DFT results

Formula	Symmetry	Method	Mean atomic volume [Å³/atom]
InSn3	Fm-3m, #225	PET-MAD-S 1.6 (machine-learned potential)	26.5